rock-salt BaS, +1% equibiaxial strain in (001) by GW (G0W0@LDA) → calculated electronic band gap 3.58 eV; vs measured: unstrained BaS (rock salt, Fm-3m): band gap 3.8 eV
monoclinic ZrS2 (P2_1/c), +1.6% equibiaxial strain in (010) by PBE0@PBE → calculated min. direct gap 2.635 eV